Computed values

amorphous InGaZnO4 with 6.9 OH per nm², reaction MoO2Cl2 → MoO2Cl* + Cl* at a full inhibitor layer of (dimethylamino)trimethylsilane (bound by SiMe3(NMe2) + H* → SiC3H9* + C2H7N; 3.4 per nm²), less one molecule per cell,, 1.16 nm² cell, gas at 10 Pa | transition-state theory on r2SCAN+rVV10 (remark: not checked against measurements; one patch of a glass that a learned potential made; the slab has a lower form; with estimated vibrations) | lg(rf / s⁻¹) per site, reverse reaction excluded, T = 400 °C 4.2
hydrolysis of the Si–H bond of Si(OH)2F-H in water, associative mechanism, in pure water, 3 extra water molecules treated explicitly | ωB97M-V/SMD//B3LYP-D4 (remark: this method missed its lab check) | gas-phase electronic energy component of the Gibbs free energy of activation at 25 °C 31.0 kJ/mol | ΔΔG‡_solv (continuum model, 25 °C) 5.5 kJ/mol | contribution of the zero-point energy change to the free energy of activation at 25 °C 3.9 kJ/mol | ΔH_therm contribution to ΔG‡(25 °C) -3.9 kJ/mol | -TΔS term in the Gibbs free energy barrier at 25 °C 49.2 kJ/mol
dissociative electron ionisation of an isolated GaHCl2 molecule giving neutral GaHCl, Cl⁺ and 2 outgoing electrons | ωB97M-V//ωB97X-D3(BJ) (remark: not checked against measurements) | 0 K thermochemical limit for the reaction 17.31 eV
gas-phase reaction Ti(NiPr2)(OMe)3 → Ti(OMe)3 + NiPr2 | r2SCAN-D4//PBE0-D3(BJ) (remark: not checked against measurements) | BDE_298 292.0 kJ/mol
amine-functionalized monoclinic HfO2(001) bearing 3.8 bridging NH2 and 3.8 bridging OH groups per square nanometer, reaction NH2* + aniline → NHPh* + NH3, A = 1.06 nm² per cell | r2SCAN+rVV10 (remark: the slab has a lower form) | zero-point energy of the transition state less that of the separated reactants -0.08 eV
D022 tantalum trialuminide (I4/mmm, #139) | rev-vdW-DF2 | formation enthalpy -0.32 eV per atom; vs measured: formation enthalpy -95.3 kJ/mol (298 K, Knudsen effusion mass spectrometry)
NaCl-type MgO, pseudomorphic (001) layer, in-plane strain εxx = εyy = -1%, I4/mmm, pseudocubic axes b ≥ a, one domain, constant-strain conditions at 0 K | GGA-PBEsol (remark: not checked against measurements; r2SCAN+rVV10 misses the rise in permittivity seen in real (Be,Mg)O films) | mean static dielectric constant ε0 9.79 | out-of-plane ε(0) 11.2 | static dielectric constant along a 9.08 | b-axis static dielectric constant 9.08 | static dielectric tensor component εcc 11.2
the gas-phase reaction [GaH2I]2 → 2 GaH2I | ωB97M(2)//PBE0-D3(BJ) (remark: not checked against measurements) | reaction enthalpy for dissociation at 298 K 92.8 kJ/mol